Computed values

Calculations on a gain peak (mostly the O-H stretch of hydrogen-bonded OH bonded to two Hf; the lower in wavenumber of 2 such) in the infrared difference spectrum (after less before, reacting groups only, field normal to the surface, 20 cm-1 line width) of the step O-H* + WF6 → O-WF5* + HF on hydroxyl-terminated monoclinic HfO₂(1̄11) with 2.3 terminal and 2.3 bridged OH per nm² (1.3 nm² per periodic cell) with r2SCAN+rVV10 (remark: not checked against measurements; the product may have lower forms) yield an infrared intensity gained (per cell, as that of one line of the same height) of 24 km/mol.